Simulation summary

When the etch step (*Si)2(*SiH)Si(OH) + OH(g) → Si-O-Si, with the radical bridging the two atoms whose bond has parted (OH• breaking the Si-Si dimer bond) on (2×1) Si(100) with H on every dimer atom, one each (1.18 nm² surface cell) is calculated with r2SCAN+rVV10 (remark: its electronic state is in doubt), the bond length of the newly formed Si–O bond in the product state is 1.83 angstrom.
When the reaction OH* + Hhfac → hfac* + H2O (Hhfac = hexafluoroacetylacetone (enol)) on methyl-functionalized amorphous SiO2 (model of SiOCH) with 2.8 Si-CH3/nm² and 1.4 OH/nm² (1.45 nm² supercell) is calculated with r2SCAN+rVV10 (remark: one patch of a glass that a learned potential made; the slab may have a lower form), the d(Si–O) of the new bond in the product is 1.65 angstrom.